## Si: silicon with 1 N and 2 O added, and 2 Si removed, in charge state −1, structure e6bea4
DFT (r2SCAN) results
ΔE vs. initial structure: -0.48 eV